DFT results

Task: estimate the r²SCAN result for orthorhombic ScMgPd2Al4 (No. 38).
Answer: Sc 3d PDOS at EF (states/eV/Sc atom) 0.77, Pd 4d PDOS at EF (states/eV/Pd atom) 0.12 and Al 3p PDOS at EF (states/eV/Al atom) 0.33

Task: estimate the r²SCAN+rVV10 result for hexagonal Ca6RhBi2 (No. 189).
Answer: Ca 3d PDOS at EF (states/eV/Ca atom) 0.19, Rh 4d PDOS at EF (states/eV/Rh atom) 0.056, Bi 6s PDOS at EF (states/eV/Bi atom) 0.014 and Bi 6p PDOS at EF (states/eV/Bi atom) 0.11

Q: What does r²SCAN give for tetragonal La2ScPt3Ge4 (No. 115)?
A: The La 5d PDOS at EF (states/eV/La atom) is 0.39, the La 4f PDOS at EF (states/eV/La atom) is 0.083, the Sc 3d PDOS at EF (states/eV/Sc atom) is 0.60, the Pt 5d PDOS at EF (states/eV/Pt atom) is 0.24, the Ge 4s PDOS at EF (states/eV/Ge atom) is 0.051 and the Ge 4p PDOS at EF (states/eV/Ge atom) is 0.28.

Q: What does r²SCAN give for orthorhombic ZnIn8Bi2 (No. 71)?
A: The Zn 3d PDOS at EF (states/eV/Zn atom) is 0.005, the In 5s PDOS at EF (states/eV/In atom) is 0.13, the In 5p PDOS at EF (states/eV/In atom) is 0.32, the Bi 6s PDOS at EF (states/eV/Bi atom) is 0.048 and the Bi 6p PDOS at EF (states/eV/Bi atom) is 0.46.

Task: estimate the r²SCAN+rVV10 result for BiIn2SnTe4 (P2/m).
Answer: Bi 6s PDOS at EF (states/eV/Bi atom) 0.013, Bi 6p PDOS at EF (states/eV/Bi atom) 0.29, In 5s PDOS at EF (states/eV/In atom) 0.38, In 5p PDOS at EF (states/eV/In atom) 0.11, Sn 5s PDOS at EF (states/eV/Sn atom) 0.11 and Sn 5p PDOS at EF (states/eV/Sn atom) 0.28

Task: estimate the r²SCAN+rVV10 result for monoclinic UHf3Se8 (No. 12).
Answer: U 6d PDOS at EF (states/eV/U atom) 0.067, U 5f PDOS at EF (states/eV/U atom) 2.07, Hf 5d PDOS at EF (states/eV/Hf atom) 0.19 and Se 4p PDOS at EF (states/eV/Se atom) 0.036

Task: estimate the r²SCAN result for monoclinic Bi7Cu4S12 (No. 12).
Answer: Bi 6s PDOS at EF (states/eV/Bi atom) 0.005, Bi 6p PDOS at EF (states/eV/Bi atom) 0.27, Cu 3d PDOS at EF (states/eV/Cu atom) 0.020 and S 3p PDOS at EF (states/eV/S atom) 0.050

Task: estimate the r²SCAN result for triclinic Ni5Pt7 (No. 2).
Answer: Ni 3d PDOS at EF (states/eV/Ni atom) 1.11 and Pt 5d PDOS at EF (states/eV/Pt atom) 0.69

Q: What does r²SCAN give for Sr2PtZn2 (C2/m)?
A: The Sr 4d PDOS at EF (states/eV/Sr atom) is 0.71, the Pt 5d PDOS at EF (states/eV/Pt atom) is 0.17 and the Zn 3d PDOS at EF (states/eV/Zn atom) is 0.007.

Task: estimate the r²SCAN result for tetragonal BaMgRhIn2 (No. 123).
Answer: Ba 5d PDOS at EF (states/eV/Ba atom) 0.89, Rh 4d PDOS at EF (states/eV/Rh atom) 0.51, In 5s PDOS at EF (states/eV/In atom) 0.018 and In 5p PDOS at EF (states/eV/In atom) 0.39

Task: estimate the r²SCAN result for monoclinic Hf2Ti5In5 (No. 12).
Answer: Hf 5d PDOS at EF (states/eV/Hf atom) 0.53, Ti 3d PDOS at EF (states/eV/Ti atom) 0.74, In 5s PDOS at EF (states/eV/In atom) 0.013 and In 5p PDOS at EF (states/eV/In atom) 0.18

Q: What does r²SCAN give for tetragonal VCoGa5 (No. 123)?
A: The V 3d PDOS at EF (states/eV/V atom) is 1.31, the Co 3d PDOS at EF (states/eV/Co atom) is 0.54, the Ga 4s PDOS at EF (states/eV/Ga atom) is 0.027 and the Ga 4p PDOS at EF (states/eV/Ga atom) is 0.17.